Q: What does rev-vdW-DF2//r2SCAN+rVV10 give for the etch step (*Ge)2(*GeF)SiF → the surface without it + SiF2(g) (SiF2 leaving, with its neighbour's F; Ge in place of three of the site's Si neighbours) on Si(100)-(2×1), with one F on each dimer atom (1.18 nm² cell) (remark: r2SCAN+rVV10 missed its lab check on barriers; for the first to leave a perfect terrace; the products lie above the transition state; the saddle covers only part of the step)?
A: The activation barrier is 2.09 eV and the overall barrier (largest rise from any state to a later one, desorption included) is 2.30 eV.

Q: What does rev-vdW-DF2//r2SCAN+rVV10 give for the etch step (*O)SiF3 + HF(g) + H2O(g) → *OH + H2O(g) + SiF4(g) (HF breaking the last Si-O back bond, with H2O as the proton's relay; once the site has reacted with 2 HF) on amorphous SiO2 with 4.1 OH per nm² (at a site where one Si atom starts bonded to F at 1.57, F at 1.57, F at 1.57, O at 1.59 Å, 1.45 nm² cell) (remark: r2SCAN+rVV10 missed its lab check on barriers; one patch of a glass that a learned potential made; one site of one small amorphous model; the surface is metastable, as it has a lower form)?
A: The activation barrier (from the adsorbed state) is 0.60 eV, the transition-state energy (relative to the separated reactants) is -0.85 eV, the reverse barrier (from an intermediate) is 0.16 eV and the overall barrier (largest rise from any state to a later one, desorption included) is 1.34 eV.